According to HSE06, interstitial H near the interface of SiO2 on relaxed Si0.5Ge0.5(001) (in a-SiO2, 1.0 Å from interface 2, nearest neighbours 1 Ge + 1 Si (q = +1) and 1 Si (q = -1)) (remark: one site in one model; a metastable level; this method missed its lab check; includes rebonding) has a vertical level above valence band of Si0.5Ge0.5 (charge +1 to 0) of 0.91 eV, a relaxation energy after the vertical transition (charge +1 to 0) of 0.32 eV, a vertical level above valence band of Si0.5Ge0.5 (charge 0 to +1) of 0.08 eV, a relaxation energy after the vertical transition (charge 0 to +1) of 0.51 eV and a mass-weighted displacement ΔQ between the charge states (+1/0) of 4.5 amu^½ Å.